| Crystal | Case | Method | Lowest optical phonon at the zone centre (negative if imaginary) [cm⁻¹] |
|---|---|---|---|
| LiBr | sheet | PET-OMat-S (machine-learned potential) | 63.18 |